{"formula": "cubic platinum (Pt)", "sg": "Fm-3m, no. 225", "case": "Br(i) center, most stable site, Br next to 4 Pt, Br taken from HBr with release of H2", "xc": "RPBE on rescaled r2SCAN geometries", "remark": "not checked against measurements; run without spin, though r2SCAN would give the crystal moments; the small cell strains the interstitial, raising its energy", "solution energy (without zero-point energy) [eV]": 7.04, "solution energy (with zero-point energy from r2SCAN) [eV]": 7.07}